Computed values

cubic BAs (F-43m), Zr on B's site by r²SCAN (remark: this charge state isn't settled) => nearest-neighbour distance d<sub>NN</sub> of Zr (neighbour: As), charge 0 2.41 Å, Zr off-site displacement, q = 0 1.27 Å